DFT results

Calculations on the reaction O-H* + SiMe3Cl + pyridine → O-SiMe3* + pyridine·HCl (first ligand exchange) on α-cristobalite SiO2(101) with 4.9 single silanols per nm² (1.63 nm² cell) with ωB97M-V//r2SCAN+rVV10 with a CCSD(T) cluster correction (remark: r2SCAN+rVV10 missed its lab check on barriers) yield a transition-state energy relative to the adsorbed state of 1.03 eV, a saddle-point energy relative to the separated reactants of -0.36 eV, an activation energy of the reverse reaction starting from the adsorbed products of 1.28 eV and an overall kinetic barrier for reaction and desorption (largest cumulative climb between any state and a later one) of 1.03 eV.
Calculations on the reaction GeH3SiH3(g) → GeH3* + SiH3* (dissociative adsorption) at two bonded surface atoms (bare Si and bare Si) on otherwise H-covered Si(110) (1.25 nm² cell) with rev-vdW-DF2//r2SCAN+rVV10 (remark: r2SCAN+rVV10 missed its lab check on barriers; a lower path may exist) yield a transition-state energy above the adsorbed reactants of 0.65 eV, a relative energy of the TS (separated reactants = 0) of 0.10 eV, an Ea,rev of 2.48 eV and an overall energy barrier (largest rise from any state to a subsequent one) of 0.65 eV.